Ge2AlTaO6, Cu substituting for Ge in a sheet, 1 in 6 by LDA+U (remark: doubtful: the moment doesn't fit the electron count, so bands are partly filled on this k-mesh) → total magnetic moment per cell 0.869 Bohr magnetons, highest spin moment of any atom 0.356 Bohr magnetons
(100) BaMnFeP2 surface in No. 119, d_slab = 7.6 Å by hybrid DFT (HSE06) → calculated band gap Eg 0.00 eV
VMo2 in No. 139 by DFT (PBEsol) → ΔEf -0.13 eV atom⁻¹
Ge3Si in No. 122, neutral Si self-interstitial, simulation box of 64 atoms by GFN1-xTB (tight binding) → calculated max. energy gap near EF 0.296 eV, calculated energy gap between occupied and unoccupied states 0.000 eV
NiGaAlO4 in No. 74, neutral Ga on the Ni site, relative to the pure elements, supercell of 28 atoms by hybrid DFT (HSE06) (remark: not the ground state; doubtful: it includes the strain energy of another functional's geometry) → defect formation enthalpy ΔHf 1.93 eV
(100) Li2TlAsS4 surface in No. 121, d_slab = 13.2 Å by hybrid DFT (HSE06) → surface energy γ 0.22 J/m²
HfTaS2Se2 in No. 12 by rVV10 → volume 22.9 Å3/atom
Ga2S2Te in No. 109, Co substitutional on Ga, substituted fraction x = 1/16 by DFT (PBEsol) → substitution energy 2.15 eV
PdNi4 in No. 139 by PET-OMat-S (machine-learned potential) → volume 11.8 Å3/atom
PtNiCu3 in No. 5, Pd substitutional on Ni, substituted fraction x = 1/7 by r2SCAN+rVV10 → density of states within about 0.4 eV of the Fermi energy 0.832 states/eV per atom
TiNiAg in I4mm, Zn substituting for Ni, 1 in 9 by r2SCAN+rVV10 → density of states within about 0.4 eV of the Fermi energy 0.483 states/eV per atom
Hf3Si2 in No. 127, Co substitutional on Si, substituted fraction x = 1/12 by MACE-MPA-0 (machine-learned potential) → substitution energy 1.71 eV
HfZr2TaSe8 in No. 10, Sb substitutional on Se (site 3 of 4), substituted fraction x = 1/16 by vdW-DF3-opt2 (remark: doubtful) → substitution energy 1.61 eV
(100) Co2PtPd surface in No. 129, d_slab = 6.6 Å by DFT (r2SCAN) → calculated band gap Eg 0.00 eV
(110) Ti3AuAl2 surface in No. 123, d_slab = 4.0 Å by r2SCAN+SOC → surface energy γ 1.79 J/m²
(001) RuSeTe surface in No. 14, d_slab = 12.3 Å by hybrid DFT (HSE06) → CBM depth below vacuum 3.80 eV